r2SCAN+rVV10 predicts that a Cl atom (in Cl5Si2; bonded to Si; accepting an H bond from O) of the adsorbed product of the step O-H* + Si2Cl6 → O-Si(SiCl3)Cl2* + HCl (SiCl3 = trichlorosilyl) on hydroxylated bixbyite In2O3(111), with 3.4 bridging OH per nm² (coverage 0.56 per nm²) (remark: the product may have lower forms) has a r(Cl-Si) of 2.23 angstrom, an acceptor···H separation in the H bond accepted from O–H of 2.57 angstrom and a vertical offset Δz from the highest non-H atom of the pre-adsorption surface of 2.0 angstrom.

r2SCAN+rVV10 gives Hf0.5Zr0.5O2 (Pbcn, SG 60) with titanium at 12.5% of cation sites (0% biaxial strain relative to the polar phase's (001) plane, lowest-energy orientation for this phase, one Hf14Zr14Ti4O64 SQS cell) (remark: not checked against measurements) a short lattice constant of the pseudocubic cell of 4.996 angstrom, a middle pseudocubic lattice parameter of 5.236 angstrom and a longest pseudocubic axis of 5.553 angstrom.

transition-state theory on r2SCAN+rVV10 predicts that the reaction Si-CH3 + CH3OH → Si-OCH3 + CH4 of one molecule with one Si-CH3 bond in OSG (SiCOH) with one methyl group per three Si atoms (modeled as Si30C10O55H30) (a single 1.83 Å bond, picked for its low TS energy, between the attacked Si (bound to 3 O, 1 C) and the leaving C (bound to 3 H, 1 Si, angles to the bond 108°, 112°, 113°)) (remark: not checked against measurements; the glass is a bond-switching model; may be several orders of magnitude too high; no tunnelling or back reaction) has a common logarithm of the rate constant in s⁻¹ at T = 25 °C, given a molecule neighboring the bond of -17.9 and a common logarithm of the rate per bond in s⁻¹ at sorption equilibrium with 1 bar of gas at 25 °C of -18.1.

HISS predicts that V_O with added H near the a-Al2O3/a-SiO2 interface (at a depth of 1.7 Å in amorphous SiO2 from interface 1) (remark: one site in one model; a metastable level in HSE06; the same calculation in HSE06 missed its lab check) has an ε(0/-1) − E_VBM, a-Al2O3 of 4.49 eV.

r2SCAN+rVV10 gives the band of the C-C stretch of CH bonded to two C and Ir (mixed with the skeletal bend at Ir bonded to two C and 9 Ir; the 3rd highest in wavenumber of 3 such; one mode per cell) at the reacting site after the step RuCp2 → Ru(C5H5)* + C5H5* on bare Ir(111) (1.0 nm² cell) (remark: such values missed their lab check in r2SCAN+rVV10; the product may have lower forms) a harm. freq. of 980 1/cm and a harmonic wavenumber ν̃ of the deuterated analogue (D instead of H) of 945 1/cm.

rev-vdW-DF2 gives incoming H atom adsorbed on Rh(211) with 7.5 CH3 per nm² already on the surface (A = 1.07 nm²) a net atoms-in-molecules (AIM) charge of the adsorbate of -0.14 e, a ΔΦ_ads of 0.01 eV and an ω_max of the adsorbate (harmonic) of 1133 1/cm.

rev-vdW-DF2 predicts that the reaction Ta(NH3)Cp(CO)4* → Ta(NH3)Cp(CO)3* + CO* on N-terminated ε-TaN(10-11) (remark: this method missed its lab check) has an activation energy (Ea) relative to the adsorbed reactant state of 0.14 eV.

DD-PBE0 on HSE06 geometries predicts that Zr substituting for Ga next to Be substituting for Ga in β-gallium oxide (q = +1, S = 1/2, 4-fold and 6-fold coordinated Ga sites with mean O–Ga distances of 1.84 and 2.00 Å, approximate C1 symmetry) has a total spin population on the Be atoms of -0.01 electrons, a total spin population on the Ga atoms of -0.01 electrons, a total spin population on the O atoms of 1.02 electrons and a total spin population on the Zr atoms of 0.00 electrons.

r2SCAN on r2SCAN+rVV10 geometries predicts that an F atom (bonded to Si; accepting an H bond from O) of intact adsorbed SiF4 on monoclinic ZrO2(-111) hydroxylated to 4.5 bridged OH groups/nm² (θ = 0.75 nm⁻²) (remark: a bond of the surface opens) has a ground-state q_Bader(F) of -0.85 e, a Bader charge of F with the core hole (hole charge included) of -0.03 e and a Bader electrons gained by the adsorbate upon core-hole creation (overestimates the charge transfer) of 0.16.

r2SCAN ΔSCF on r2SCAN+rVV10 geometries gives an F atom (bonded to C) of intact adsorbed CHF3 on pristine (001) facet of m-HfO2 (θ = 0.95 nm⁻²) (remark: its lab check passed, but had no case like this; the surface is metastable, as it has a lower form; a bond of the surface opens) a F 1s binding energy (referenced to the vacuum level of the adsorbate-free surface, calibrated to one measured line) of 695.19 eV.

HSE06 ΔSCF on r2SCAN geometries predicts that the Cu interstitial next to Ca substituting for Al in alpha-alumina in No. 167 (charge 0, atom: Ca with 6 O at 2.06 to 2.40 Å, part of the defect) (remark: such values missed their lab check, which had only other elements) has a Ca 2p core-level binding energy shift relative to substitutional Ca on the Al site in charge state -1 of 0.67 eV.

r2SCAN+rVV10 predicts that the etch step (*O)3Si(OCH3) + HF(g) + H2O(g) → (*O)2SiF(OCH3) + *OH + H2O(g) (HF breaking the Si-O back bond, with H2O as the proton's relay) on α-cristobalite SiO2(101) with 4.9 OCH3 per nm² (1.63 nm² cell) (remark: the product has a lower form) has a product Si-F bond length (new bond) of 1.60 angstrom and a product O-H bond length (new bond) of 0.96 angstrom.

DFT-r2SCAN gives As on Ga's site next to N on As's site in zinc-blende GaAs in F-43m (charge 0, C3v symmetry, local vibrational mode: the 2nd highest of 2) (remark: may lie within the host's longitudinal optical band) a fraction of the mode's kinetic energy localized on the defect's N atom of 0.24, a fraction of the mode's kinetic energy on a Ga atom 1.92 Å from the defect's N atom (largest fraction among 3 such atoms) of 0.16, a 2nd largest fractional contribution to the mode kinetic energy among the 3 Ga neighbours 1.92 Å away from the N of the defect of 0.16, a fraction of the mode's kinetic energy on a Ga atom 1.92 Å from the defect's N atom (3rd largest fraction among 3 such atoms) of 0.16, a kinetic energy distribution (KED) fraction for one arsenic atom in the vicinity of the defect of 0.03 and a tilt of the defect N atom's oscillation direction away from ⟨111⟩ of 0 degrees.

DFT-r2SCAN predicts that an O atom (bonded to 2 In and 2 Zn at 1.97 to 2.20 Å) in non-crystalline In-Zn oxide of metal composition In:Zn = 1:1 (melt-quench model no. 7, without defects) (remark: such values missed their lab check; a learned potential made the glass) has a ¹⁷O NMR quadrupolar coupling parameter C_Q of -2.13 MHz and an EFG tensor asymmetry of 0.72.

DFT-r2SCAN gives the O interstitial next to Sc substituting for Si in 4H-silicon carbide (4H, q = -1, Si site with 4 C at 1.88–1.89 Å and C site with 4 Si at 1.89 Å) a Bader partial charge q on one carbon atom lying 1.5 Å from the defect center of -1.35 e, a C Bader charge averaged over 2 atoms located 2.3 Å from the center of the defect of -2.65 e, a Bader partial charge q on one silicon atom lying 2.5 Å from the defect center of 2.85 e, a Si Bader charge averaged over 2 atoms located 2.8 Å from the center of the defect of 2.75 e, a Si Bader charge averaged over 2 atoms located 2.9 Å from the center of the defect of 2.75 e and a Bader partial charge q on one carbon atom lying 2.9 Å from the defect center of -2.67 e.

rev-vdW-DF2 predicts that Sn substituting for one Si atom in the first atomic plane of the Si-terminated (10-11) surface of MoSi2 in its hexagonal form (remark: this method missed its lab check on pure metals) has an energy to substitute tin for silicon, with solid α-tin and solid silicon as reservoirs of -0.45 eV and a segregation energy relative to the equivalent site 4.5 Å below the surface (negative if this site is favored) of -2.43 eV.

DFT-r2SCAN predicts that interstitial H in amorphous In-Hf-Zn oxide (In:Hf:Zn = 3:1:2) (145-atom sample no. 3, Fermi level at the conduction band minimum, against ½H2) (remark: a learned potential made the glass; not checked against measurements; includes a lasting rearrangement of the glass) has a ΔEf of OH adjacent to two trapped electrons at its lowest-energy site (q = -1) of 0.20 eV.

r2SCAN ΔSCF on r2SCAN+rVV10 geometries gives an O atom (in ClHOSn; bonded to H and Sn, and to Zn of the surface; donating an H bond to O) of the adsorbed product of the step O-SnCl3* + H2O → O-SnCl2(OH)* + HCl (earlier: SnCl4 binds at O-H and loses Cl as HCl) on hydroxylated wurtzite ZnO(0001), with 5.6 bridging OH per nm² (coverage 0.92 per nm²) (remark: its lab check passed, but had no case like this; the slab has an unscreened polarization field; the product may have lower forms) an O 1s core-level shift from the substrate line (final-state part only) of 0.93 eV.

DFT (LDA) gives polar orthorhombic (Pca21) HfO2 with Mg on 3.12% of the cation sites and Mo on 3.12% of the cation sites (stress-free, one quasi-random Hf30MgMoO64 cell, uniform polarization reversal through the tetragonal structure) (remark: the same calculation in r2SCAN+rVV10 missed its lab check; real films switch at far lower fields) an intrinsic switching field from the maximum slope of the energy path, forward of 15.4 MV/cm and a backward-switching intrinsic Ec, from the steepest gradient of the energy–polarization path of 15.7 MV/cm.

PBEsol at r2SCAN's lattice predicts that the Be interstitial in wurtzite gallium nitride (charge +2, C3v symmetry, local vibrational mode: the 3rd highest of 3, 2-fold degenerate, in a phonon gap) (remark: its lab check passed, but had no case like this) has a harm. freq. of 434 1/cm.

RPBE on r2SCAN geometries gives an extra Sb atom in amorphous TaC (relaxed from the largest voids, mean over sites) (remark: not checked against measurements; a learned potential made the glass; the glass settled further at some sites) a solution energy with bulk antimony as the reference state of 1.77 eV.

LAK on r2SCAN geometries predicts that a Ga atom (bonded to 4 O; 3.70 Å from the defect) at an O vacancy with one H 2.6 Å away (charge -1; as H on metal; the missing O was bonded to 1 Ga and 3 Zn; the metals nearest to the vacant site are Ga at 1.5 Å, Zn at 1.7 Å, Zn at 1.8 Å, Zn at 3.0 Å and Ga at 3.3 Å) in amorphous indium gallium zinc oxide with an atomic ratio of In:Ga:Zn = 1:3:2 (remark: such values missed their lab check; a learned potential made the glass; metals trap two of the electrons, and in HSE06 such forms are almost never as stable as charge +1) has a ⁷¹Ga quadrupole coupling constant (C_Q) of -17.9 MHz.

DFT-HSE06 gives the H interstitial next to N substituting for O in hexagonal lanthanum oxide in No. 164 (charge +1, spin 1/2, on the O site with 6 La at a mean 2.73 Å, about C1 symmetry, nucleus: La with 6 O at 2.30 to 2.78 Å and 1 N at 2.78 Å, 2.78 Å from the atom with the most spin) (remark: this charge is never the stable one; the isotropic part lacks core polarization) an eigenvalue of the ¹³⁹La hyperfine interaction tensor with the smallest absolute value of -4.98 MHz, a principal ¹³⁹La hyperfine coupling of second-largest magnitude of -5.47 MHz and a lanthanum-139 principal hyperfine constant Azz (largest in magnitude) of 54.0 MHz.

DFT-PBEsol gives random substitution of silicon by indium in orthorhombic nickel monosilicide in No. 62 (Si-site fraction 6%, overall site fraction 3.1/100) an electronic density of states at the Fermi energy, N(EF) of 0.27 states/(eV atom).

HSE06-D3(BJ)//r2SCAN+rVV10 with a ωB97M-V cluster correction predicts that the etch step (*Ge)2(*GeBr)GeBr + Br(g) → Ge-Br-Ge, with the radical bridging the two atoms whose bond has parted (Br• breaking the Ge-Ge dimer bond) on Ge(100)-(2×1), with one Br on each dimer atom (1.28 nm² cell) (remark: not checked against measurements; its electronic state is in doubt; without the halogen atom's spin-orbit coupling) has an initial-state adsorption energy E_ads (negative values indicate binding) of -0.19 eV.

binary-encounter-Bethe (BEB) theory on Hartree-Fock orbitals with an ωB97M-V threshold gives gaseous GeF3I (name: trifluoroiodogermane) (remark: this method missed its lab check) a maximum total electron ionization cross section σ_max of 9.33 Å².

DFT-HSE06 predicts that Li substituting for Al next to B substituting for Al in w-aluminum nitride (charge -1, spin 1/2, about C1 symmetry, nucleus: N with 1 B at 1.60 Å and 2 Al at 1.95 to 1.96 Å, with the most spin) has a PAW-sphere p spin population of the atom of 0.514 electrons.

DFT-HSE06 gives Ga on As's site near the interface of Al2O3 on As-terminated GaAs(001) (6.5 Å into the GaAs from interface 2, the lower As-terminated (001) face of GaAs against Al2O3, at a site bonded to 4 Ga) (remark: one site in one model; this method missed its lab check) an isotropic Ga-69 hyperfine coupling constant of the atom with the largest spin density, charge state +1 of -73.6 MHz.

LAK on r2SCAN geometries predicts that an O atom (neighbours Ga at 1.86 Å (which has 4 O), In at 2.12 Å (5 O), In at 2.14 Å (5 O); 2.19 Å from the defect) at an O vacancy (charge +2; the missing O was bonded to 1 In and 2 Ga; nearest metals Ga at 1.8 Å, Ga at 2.3 Å, In at 2.5 Å, In at 3.1 Å and In at 3.4 Å) in non-crystalline In-Ga oxide of metal composition In:Ga = 1:1 (remark: such values missed their lab check; a learned potential made the glass) has a ¹⁷O NMR quadrupolar coupling parameter C_Q of 4.90 MHz and an EFG tensor asymmetry of 0.57.

rev-vdW-DF2 gives a 6-atom Rh cluster on bare α-MoO3(010) (lowest form found, unreacted with the surface) (remark: the same calculation in r2SCAN+rVV10 missed its lab check; includes a change of depth between the clusters) an E_4 + E_2 − EN (adsorbed clusters, N the total number of atoms) of 0.55 eV.

ωB97M-V/SMD//B3LYP-D4 gives the Si-Si bond-cleavage reaction of Si(OH)3-SiH2BH3⁻ with OH⁻ in aqueous medium (B-doped Si cluster model) (associative attack at 1 molar etchant, with 3 more water molecules included explicitly) (remark: this method missed its lab check; continuum solvation is poor at so high a charge) a reactant-complex free energy at 25 °C, referenced to the free reactants of -2.6 kJ mol⁻¹, a first transition-state free energy referenced to the reactants at infinite separation (silicon–oxygen bond formation, 25 °C) of 49.9 kJ mol⁻¹, a ΔG(INT) vs. separated reactants (adduct, 25 °C) of 37.2 kJ mol⁻¹, a ΔG(separated reactants → TS2) at 25 °C (H transfer with Si–Si bond breaking) of 77.9 kJ mol⁻¹ and a Gibbs free energy of the product complex relative to the separated reactants at 25 °C of -120.1 kJ mol⁻¹.

PBEsol on HSE06 geometries gives Sc substituting for Hf next to La substituting for Zr in ordered Hf0.5Zr0.5O2 in No. 7 (polar orthorhombic phase, Hf and Zr in alternate (001) planes, charge -1, spin 1/2, about C1 symmetry, nucleus: Zr with 7 O at 2.03 to 2.28 Å, 2.09 Å from the atom with the most spin) (remark: this charge is never the stable one) a ⁹¹Zr nuclear quadrupole coupling constant (NQCC) of 38.8 MHz and a Voronoi spin population of the atom of -0.011 electrons.